Relaxed structures from a DFT study of N on O's site next to W on Hf's site in HfZrO4 (Pc); polar orthorhombic phase, Hf and Zr in alternate (001) planes, on the O site with 2 Hf at 2.04 to 2.13 Å and 1 Zr at 2.17 Å

They can include metastable forms, forms that only their symmetry keeps from distorting, and reference structures, such as a clean host or a free molecule. Many lattices were held, and may come from another functional. Learned potentials proposed many of the starting structures, and made any amorphous part.

A supercell with the defect (23 Hf, 1 N, 95 O, 1 W and 24 Zr atoms, charge +3), relaxed in r2SCAN:
144
Lattice="-5.2731 -10.1022 5.0861 -5.25 5.0511 -10.1482 5.2808 -5.0511 -10.1641" pbc="T T T"
Zr -0.038 -1.145 -17.89
O -1.36 -0.053 -16.472
O -1.334 -4.77 -16.33
N 0.213 -2.572 -16.089
O -3.229 -2.821 -15.958
O 1.665 -2.726 -15.942
Hf -2.463 -6.27 -15.201
W 0.185 -4.131 -15.07
Hf -2.572 -1.099 -15.142
O -1.202 0.177 -13.961
O -3.769 -5.203 -13.94
O -1.116 -4.925 -13.929
O -3.848 -0.158 -13.917
O -4.521 -7.909 -13.459
O 0.675 -3.014 -13.474
O -1.852 -2.236 -13.538
O -1.908 -7.212 -13.398
O -4.516 -2.834 -13.443
Zr -2.76 -8.906 -12.689
Zr -5.407 -6.249 -12.684
Zr 2.547 -3.845 -12.661
Zr -0.14 -1.195 -12.693
Zr -2.763 1.223 -12.656
Zr -0.108 -6.336 -12.566
Zr -2.78 -3.845 -12.638
O -3.986 -10.275 -11.428
O -1.346 -9.874 -11.406
O -4.052 -5.246 -11.391
O 1.258 -5.233 -11.402
O -1.41 -4.891 -11.403
O 3.875 -4.871 -11.404
O -4.036 -0.193 -11.374
O -1.388 0.149 -11.423
O -3.347 -7.911 -10.864
O -6.02 -7.334 -10.923
O -3.376 -2.847 -10.891
O 1.895 -2.819 -10.927
O -6.013 -2.222 -10.864
O -0.745 -2.241 -10.926
O -3.343 2.198 -10.886
O -0.714 -7.256 -10.818
Hf 0.194 -3.883 -10.15
Hf -2.449 -1.187 -10.158
Hf -2.387 -11.153 -10.123
Hf -5.076 -8.949 -10.146
Hf 0.232 -8.938 -10.137
Hf -2.466 -6.228 -10.129
Hf 2.836 -6.227 -10.14
Hf -5.102 -3.896 -10.146
Hf -5.083 1.17 -10.138
O -3.849 -10.322 -8.874
O -1.193 -9.903 -8.885
O -3.828 -5.234 -8.877
O 1.465 -5.242 -8.868
O -6.463 -4.87 -8.882
O -1.184 -4.866 -8.884
O 4.083 -4.829 -8.899
O -1.195 0.192 -8.905
O -3.808 -0.211 -8.842
O -6.439 0.18 -8.817
O -1.94 -12.266 -8.374
O -4.558 -7.937 -8.366
O -4.557 -2.875 -8.36
O 0.738 -2.881 -8.365
O -1.906 -2.183 -8.37
O -4.465 2.2 -8.432
O 0.755 -7.922 -8.34
O -7.186 -7.217 -8.348
O -1.923 -7.219 -8.32
O 3.427 -7.24 -8.335
O -7.187 -2.163 -8.309
Zr -2.73 1.174 -7.698
Zr -0.128 -11.282 -7.595
Zr -2.785 -8.906 -7.587
Zr 2.507 -8.901 -7.61
Zr -5.4 -6.236 -7.608
Zr -0.144 -6.234 -7.609
Zr -8.047 -3.883 -7.62
Zr -2.768 -3.873 -7.615
Zr 2.512 -3.875 -7.592
Zr -5.406 -1.226 -7.594
Zr -0.128 -1.193 -7.638
O -4.043 -10.288 -6.328
O 1.265 -10.279 -6.32
O -1.39 -9.909 -6.328
O -9.292 -5.233 -6.327
O -4.031 -5.236 -6.322
O 1.2 -5.222 -6.306
O -6.659 -4.852 -6.327
O -1.411 -4.856 -6.316
O -1.453 0.191 -6.338
O -4.074 -0.122 -6.243
O -0.735 -12.307 -5.828
O -3.353 -7.901 -5.796
O -5.996 -7.261 -5.813
O -0.69 -7.246 -5.784
O 1.917 -2.885 -5.792
O -8.625 -2.848 -5.805
O -3.379 -2.819 -5.832
O -5.992 -2.172 -5.771
O -0.711 -2.196 -5.82
Hf 0.183 -13.963 -5.099
Hf -2.449 -11.264 -5.074
Hf -5.076 -8.923 -5.078
Hf 0.206 -8.92 -5.063
Hf -7.705 -6.221 -5.09
Hf -2.444 -6.228 -5.068
Hf -5.083 -3.886 -5.078
Hf 0.153 -3.865 -5.064
Hf -2.399 -1.218 -5.078
O -3.826 -10.283 -3.808
O -1.168 -9.915 -3.813
O -9.086 -5.22 -3.824
O -3.831 -5.239 -3.806
O -6.462 -4.868 -3.804
O -1.205 -4.867 -3.785
O -3.804 -0.183 -3.825
O -1.193 0.182 -3.804
O -1.932 -12.287 -3.292
O -4.571 -7.93 -3.272
O -7.187 -7.223 -3.287
O -1.933 -7.231 -3.266
O -4.555 -2.891 -3.271
O 0.701 -2.865 -3.278
O -1.93 -2.182 -3.286
Zr -2.79 -8.916 -2.523
Zr -5.41 -6.234 -2.537
Zr -0.179 -6.243 -2.499
Zr -2.773 -3.886 -2.527
Zr -0.141 -1.187 -2.53
O -4.07 -10.293 -1.248
O -1.43 -9.944 -1.249
O -4.038 -5.254 -1.236
O -1.425 -4.867 -1.213
O -3.409 -7.889 -0.718
O -6.143 -7.302 -0.749
O -3.376 -2.829 -0.734
O -0.729 -2.202 -0.714
Hf -2.477 -11.29 0.003
Hf -5.111 -8.929 0.005
Hf -2.469 -6.238 0.025
O -3.846 -10.287 1.26
O -3.835 -5.231 1.286
O -4.58 -7.917 1.795
